Computed values

Compound  Symmetry  Case  Theory  Remark  Result
Al$_{10}$Si$_{2}$O$_{19}$  Pm  -  DFT-r2SCAN  without LO-TO splitting  highest phonon wavenumber at q = 0 (without LO–TO splitting) 1239 cm-1
CoSiF$_{6}$ (cobalt hexafluorosilicate)  R-3  at 300 K  r²SCAN+U  -  median free path ℓ of the phonons that carry heat 25 nm; v$_{median}$ of heat-carrying phonons 3.5 km s⁻¹; median lifetime of heat-carrying phonons 6.8 ps
Ag2GeTeO6  R3  holes  HSE06 + SOC  -  maximum PF/τ at room temperature 34 ×10¹⁰ W/(m K² s); maximum PF/τ at 600 K 54 ×10¹⁰ W/(m K² s); maximum PF/τ at 900 K 57 ×10¹⁰ W/(m K² s)
Y$_{2}$Mn$_{2}$O$_{7}$  Fd-3m  -  PBEsol+U  -  optical permittivity ε$_{opt}$ 7.66; vibrational part of the static dielectric constant 12.0; optical refractive index 2.77; birefringence 0.000; below-bandgap Fresnel reflectance 0.220; electronic polarizability α$_{e}$ 19.9 Å³ per formula unit
delafossite LaCuO$_{2}$  R-3m  -  DFT-r2SCAN  -  phonon contribution to the Helmholtz free energy (T = 50 K) 49 meV per atom; phonon contribution to the Helmholtz free energy (T = 100 K) 46 meV per atom; phonon contribution to the Helmholtz free energy (T = 200 K) 31 meV per atom; phonon contribution to the Helmholtz free energy (T = 298 K) 6 meV per atom; phonon contribution to the Helmholtz free energy (T = 600 K) -107 meV per atom; phonon contribution to the Helmholtz free energy (T = 1000 K) -315 meV per atom
Ba3Mg2Cu2Sb4  P-3m1  -  r²SCAN + SOC  The undoped crystal's own electrons and holes change the coefficient by 10 μV/K or more up to 10¹⁹ per cm³ at 600 K and up to 10¹⁹ at 900 K, and the second set's often at heavier doping and lower temperature too. Those values hang on the gap, and on giving electrons and holes the same relaxation time. r2SCAN usually makes a gap too narrow. HSE06 gives these bands a gap of 0.56 eV  undoped electrical conductivity over relaxation time along the a axis at room temperature 0.016 ×10¹⁸ per Ω m s; undoped electrical conductivity over relaxation time along the a axis at 600 K 0.59 ×10¹⁸ per Ω m s; undoped electrical conductivity over relaxation time along the a axis at 900 K 2.4 ×10¹⁸ per Ω m s; σ$_{c}$/τ (undoped, 300 K) 0.0020 ×10¹⁸ per Ω m s; σ$_{c}$/τ (undoped, 600 K) 0.046 ×10¹⁸ per Ω m s; σ$_{c}$/τ (undoped, 900 K) 0.14 ×10¹⁸ per Ω m s
SrCa2WO6  R3  at 600 K  DFT-r2SCAN  -  lattice thermal conductivity κ$_{L}$ of an individual 100 nm crystallite along the a axis 1.8 W/(m K); κ$_{L}$ along b in a single 100 nm grain 1.8 W/(m K); lattice thermal conductivity along the c axis within a single 100 nm grain 1.6 W/(m K)
MnInCr$_{2}$O$_{6}$  P1  at 600 K  r²SCAN+U  -  lattice thermal conductivity κ$_{L}$ of an individual 100 nm crystallite along the a axis 3.6 W/(m K); κ$_{L}$ along b in a single 100 nm grain 3.5 W/(m K); lattice thermal conductivity along the c axis within a single 100 nm grain 3.6 W/(m K)